Computed values

Q: What does HSEsol give for Ta3Te (space group Pm-3n, No. 223)?
A: The average DOS within approximately ±0.4 eV of the Fermi level is 0.398 states/eV per atom.